Compound; Symmetry; experiment; Functional; Static birefringence Δn (IPA); Static refractive index in the independent-particle approximation
titania; Pbcn, orthorhombic; "TiO2 (phase not stated): refractive index = 2.49 (at 760 nm); TiO2 (rutile, P42/mnm): size of the birefringence = 0.287 (at 589 nm)"; r2SCAN with independent particles and HSE06's gap, at long wavelengths; 0.094; 2.43
Ga2As2HBr; P3m1; -; r2SCAN with independent particles and HSE06's gap, at long wavelengths; 0.252; 2.66
ordered Zr₀.₅Ti₀.₅VO₃; R3, rhombohedral; -; r2SCAN+U with independent particles and r2SCAN+U's gap, at long wavelengths; 0.073; 2.72
Dy₉S₈F₁₁; P6₃/mmc, hexagonal; -; r2SCAN+rVV10 with independent particles and HSE06's gap, at long wavelengths; 0.007; 2.21